First-principles data

| Crystal | System | Functional | Remark | Result |
|---|---|---|---|---|
| interstitial H in the Si4O5N2/Si(001) interface region | d = 0.0 Å from interface 1 into a-Si4O5N2, bonding: 1 Si (q = +1), 1 Si (q = -1) | TASK | one site in one model; includes a wider rearrangement of the stack; its rebonding leaves an atom further out short of a bond; not converged with the cell's size; the same calculation in HSE06 missed its lab check | transition level above valence band of Si (0/-1) 0.30 eV |
| an O vacancy with added 2 Cl near the interface of SiO2 on Si(001) (model 2) | 0.8 Å into the Si from interface 1 | TASK | one site in one model; one charge is only metastable; includes a wider rearrangement of the stack; the same calculation in HSE06 missed its lab check | transition level above valence band of Si (+2/0) -1.22 eV; transition level above valence band of Si (+1/0) -2.22 eV; transition level above valence band of Si (0/-1) 2.63 eV |
| O vacancy near the interface of HfO2/SiO2 on Si(001) (model 2) | within amorphous SiO2, 2.8 Å from interface 3 (second SiO2/HfO2 boundary), 2 Si neighbours at the site | HISS | one site in one model; one charge is only metastable; not converged with the cell's size; the same calculation in HSE06 missed its lab check | transition level above valence band of Si (+2/0) -0.52 eV |